First-principles data

the third transition structure along the Si–N scission pathway for the aqueous reaction of HF₂⁻ with silicon nitride modeled as a Si(NH₂)F₂-N(SiH₃)₂ cluster (3 further explicit waters, etchant at 1 mol/L, associative path; at this point: Si-O forms) was studied in B3LYP-D4/C-PCM, where its Si-N distance (bond to the leaving group) equals 1.739 Å, its magnitude of the imaginary frequency equals 71 cm-1, its Si-O distance (forming bond) equals 3.050 Å and its angle between the forming bond and the bond to the leaving group equals 180 degrees.

Within r²SCAN+rVV10, MeOH adsorbed on α-cristobalite SiO2(101) with 4.9 single silanols per nm² (coverage 0.61 per nm², intact) is found to have a deformation energy of the surface of 0.25 eV, a deformation energy of the adsorbate of 0.01 eV, an interaction energy of the deformed adsorbate and surface of -1.08 eV, a nonlocal dispersion term of the adsorption energy of -0.11 eV, a zero-point energy change on adsorption of 0.07 eV and a highest harmonic wavenumber of the adsorbate of 3486 cm-1.

Within rev-vdW-DF2, the reaction CH3C(O)2CHC(CH3)O* → acac* + O* on Mo(111) (acac: acetylacetonate) (remark: not checked against measurements) is found to have a reaction energy (each species adsorbed separately) of -0.74 eV.

the product complex of the gas-phase reaction CoCp2 + Si(OH)(NH2)3 → Co(OSi(NH2)3)Cp + CpH (doublet; second reactant: a molecular model of a silanol on nitride; surface modeled: silicon nitride) was studied in ωB97X-D3(BJ), where its entropy at 298 K and 1 bar relative to the separated reactants equals -166.0 J/(mol K), its Co-N distance (additional bond between the two reactants) equals 1.99 Å, its Co-N Mayer bond order (additional bond between the two reactants) equals 0.54, its total Hirshfeld charge on the first reactant's atoms equals 0.09 e and its net spin population on the first reactant's atoms equals 0.96.

The Ta interstitial in monoclinic zirconia (space group P2₁/c) was studied in r2SCAN meta-GGA, where its Bader charge of the Ta atom (defect charge +5) equals 2.84 e, its Bader charge of the Ta atom (defect charge +4) equals 2.58 e, its Bader charge of the Ta atom (defect charge +3) equals 2.24 e, its Bader charge of the Ta atom (defect charge +2) equals 1.98 e and its Bader charge of the Ta atom (defect charge +1) equals 1.65 e.

the metathesis reaction BF₃ + BCl₃ → BClF₂ + BCl₂F in the gas phase was studied in CCSD(T)//ωB97X-D3(BJ) (remark: not checked against measurements), where its reaction enthalpy at 298 K equals 7.1 kJ/mol.

Within HSE06 hybrid DFT, N incorporated on the O sublattice in monoclinic hafnium oxide (threefold O site, charge -1) is found to have a distance from N to O (the 2 nearest O) of 2.59 Å and a stretching force constant between N and O (the 2 nearest O) of 5.4 eV/Å².

Within optB88-vdW, Ti(OMe)4 adsorbed on bare C54-TiSi2(001) (coverage 0.64 per nm², intact) (remark: the thin slab distorts; the surface is metastable, as it has a lower form; a bond of the surface opens) is found to have a shortest bond from adsorbate O to surface Ti of 1.97 Å.

diamond-structure Ge (Fd-3m) in which In replaces 0.781% of the atoms (N_In = 3.4×10²⁰ cm⁻³) (periodic array of neutral dopants, at the undoped r2SCAN lattice, no spin-orbit coupling, conduction band edge taken at L) was studied in TASK on r²SCAN geometries (remark: not checked against measurements), where its number of free holes per dopant equals 1.

Ca-doped polar orthorhombic Hf₀.₅Zr₀.₅O₂ (Pca2₁) with Ca on 9.38% of cation sites and charge-compensating vacancies on 4.69% of O sites (stress-free, one quasi-random Zr15Hf14Ca3O61 cell) was studied in r2SCAN meta-GGA (remark: not checked against measurements; a more distorted form of the stress-free polar phase is lower), where its lattice constant a equals 5.260 Å, its lattice constant b equals 5.079 Å and its lattice constant c equals 5.147 Å.

the gas-phase reaction Pb(NMe2)4 → Pb(NMe2)3 + NMe2 was studied in a collision-limit estimate on r²SCAN-D4//PBE0-D3(BJ) (remark: not checked against measurements; at the collision or kT/h limit), where its log10 of an upper bound on the high-pressure rate constant in s⁻¹ (200 °C) equals 13.0, its log10 of an upper bound on the high-pressure rate constant in s⁻¹ (300 °C) equals 13.1 and its log10 of an upper bound on the high-pressure rate constant in s⁻¹ (400 °C) equals 13.1.

Within HSE06 + Boltzmann transport with a constant mean free path, MoAl₄ (space group Cm) (r2SCAN structure, axes c < a < b) (remark: not checked against measurements) is found to have a transverse orbital magnetoresistance Δρ/ρ (averaged over three axes, with field times mean free path at 100 T nm) of 0.99 %, a transverse orbital magnetoresistance Δρ/ρ (averaged over three axes, with field times mean free path at 1000 T nm) of 37 %, a longitudinal orbital magnetoresistance Δρ/ρ (averaged over three axes, with field times mean free path at 100 T nm) of 0.33 % and a longitudinal orbital magnetoresistance Δρ/ρ (averaged over three axes, with field times mean free path at 1000 T nm) of 11 %.

Within transition-state theory on r²SCAN+rVV10, the reaction MoF6 → MoF6* (between the inhibitors) at a full inhibitor layer of butanal (bound by butanal → C4H7O* + ½ H2; 5.6 per nm²) on bare (100) face of TiN (1.78 nm² cell, gas at 10 Pa) (remark: not checked against measurements; from a constrained structure, not a true saddle; the adsorbed precursor is ionized, so this holds only at about one per cell; the top may be a constrained point on the way into the layer; with estimated vibrations) is found to have a Arrhenius activation energy of the reaction from the adsorbed state (400 °C) of 0.69 eV, a log10 of the prefactor of the reaction from the adsorbed state in s⁻¹ (400 °C) of 12.2 and a log10 of the rate constant of the reaction from the adsorbed state in s⁻¹ (400 °C) of 7.0.

NH₃* dissociation into NH₂* + H* on the Rh(111) surface at an acac coverage of 1.3 nm⁻² (1.57 nm² cell, acac: acetylacetonate) was studied in optB88-vdW//rev-vdW-DF2 (remark: not checked against measurements), where its reaction energy (each species adsorbed separately) equals 0.34 eV.

Within r²SCAN+rVV10, a full inhibitor layer of methoxytrimethylsilane (bound by SiMe3(OMe) → SiC4H11O* + ½ H2) on bare ruthenium(0001) (1.57 nm² cell, 2.5 molecules per nm²) (remark: this method missed its lab check on layers' densities and losses; a molecule has in effect broken) is found to have a mean reaction energy per molecule of -1.21 eV and a reaction energy of putting back the most weakly held molecule of -0.82 eV.

Within B2GP-PLYP-D3(BJ)//ωB97X-D3(BJ), the gas-phase dissociative electron attachment e⁻ + InF2Cl → InFCl⁻ + F (remark: not checked against measurements) is found to have a thermochemical threshold energy at 0 K of 1.08 eV.